Si<sub>7</sub>C<sub>4</sub>Ge<sub>3</sub> (P1, #1), V<sub>Si</sub><sup>0</sup> defect (site 6 of 7), 28-atom cell, from the pure elements by PBEsol (remark: doubtful: the cell, or its vacuum, may be too small for this result) => formation energy 4.23 eV
SnV<sub>3</sub>O<sub>8</sub> (P2, #3), Vac<sub>O</sub><sup>0</sup> defect (site 3 of 4), 24-atom cell, from the pure elements by r²SCAN => formation energy 4.14 eV
Sc7GaN8 (C2/m), neutral Sc vacancy (site 4 of 4), 32-atom cell, from the pure elements by vdW-DF (remark: doubtful: it includes the strain energy of another functional's geometry) => formation energy 8.76 eV
AuSr<sub>2</sub> (I4/mcm, #140), Sr<sub>Au</sub><sup>0</sup> defect, 24-atom cell, Au-rich by HSE06 (remark: doubtful: it includes the strain energy of another functional's geometry) => formation energy 3.63 eV
Ca2Zn6Si3 (P31m), neutral Ca-on-Zn antisite (7-fold site), 33-atom cell, from the pure elements by PET-OMAD-S (machine-learned potential) => formation energy 0.87 eV
antimony sulphoiodide (SbSI) (C2/m, #12), Sb<sub>I</sub><sup>0</sup> defect, 36-atom cell, from the pure elements by r2SCAN+D3(BJ) => formation energy 2.57 eV
Fe5Al2 (R-3m), neutral C interstitial, 28-atom cell, Fe-rich by HSE06 (remark: doubtful: it includes the strain energy of another functional's geometry) => formation energy 2.08 eV
Zn<sub>4</sub>Cd<sub>3</sub>Te<sub>7</sub> (P1, #1), V<sub>Te</sub><sup>0</sup> defect (site 2 of 7), 42-atom cell, from the pure elements by PBEsol => formation energy 2.55 eV
GaAl5P4As2 (P3m1), neutral P vacancy (site 4 of 4), 36-atom cell, from the pure elements by r2SCAN+D4 (remark: doubtful: it includes the strain energy of another functional's geometry) => formation energy 4.76 eV
ZnNi<sub>6</sub>Ru (P4/mmm, #123), H<sub>i</sub><sup>0</sup> defect, 32-atom cell, from the pure elements by optB86b-vdW (remark: doubtful: it includes the strain energy of another functional's geometry) => formation energy 0.01 eV
Ta4Mo3Ir (Pmmm), neutral Ta vacancy (next to 8 Mo), 32-atom cell, from the pure elements by HSE06 (remark: doubtful: it includes the strain energy of another functional's geometry) => formation energy 5.92 eV
Ge<sub>7</sub>Si<sub>5</sub> (Pm, #6), Si<sub>i</sub><sup>0</sup> defect, 24-atom cell, Ge-rich by r2SCAN+rVV10 (remark: doubtful: it includes the strain energy of another functional's geometry) => formation energy 4.11 eV